Simulation summary

[r2SCAN+rVV10] α-AlF3(11-20), ligand transfer F* + Hacac → acac* + HF, which hands acac to a top Al atom (originally bonded to 5 F), 1.39 nm² cell (remark: not checked against measurements): binding energy of the reactant on the surface before reaction (negative if bound) = -2.48 eV, E(adsorbed products) − E(separated reactants) = -2.53 eV, ΔEr between separated reactants and separated products, surface in its lowest-lying structure found = -1.51 eV